Y₅Ga₂Te (I4/mcm) by r2SCAN -> Y-site μ_spin magnitude (incl. SOC) 0.26 μB, total spin moment (SOC included) 3.00 μB per formula unit
Ni₄IrPd₃ (I4/mmm) by r2SCAN -> Ni-site μ_spin magnitude (incl. SOC) 0.97 μB, Ir-site μ_spin magnitude (incl. SOC) 0.92 μB, Pd-site μ_spin magnitude (incl. SOC) 0.35 μB, total spin moment (SOC included) 5.53 μB per formula unit
TlAgNpSe₃ (Cmcm) by r2SCAN+rVV10 -> Np-site μ_spin magnitude (incl. SOC) 2.93 μB
HgNpS₂ (P3̄m1) by r2SCAN+rVV10 -> Np-site μ_spin magnitude (incl. SOC) 2.78 μB, total spin moment (SOC included) 2.86 μB per formula unit
CsNpBr₆ (R3̄m) by r2SCAN+U -> Np-site μ_spin magnitude (incl. SOC) 2.29 μB
CaUAs₂ (R3̄m) by r2SCAN+rVV10 -> U-site μ_spin magnitude (incl. SOC) 1.94 μB
Ca₂CoWO₆ (R3) by r2SCAN+U -> Co-site μ_spin magnitude (incl. SOC) 2.59 μB
Sc₆MnIr₅ (Cmmm) by r2SCAN -> Mn-site μ_spin magnitude (incl. SOC) 4.03 μB, total spin moment (SOC included) 4.16 μB per formula unit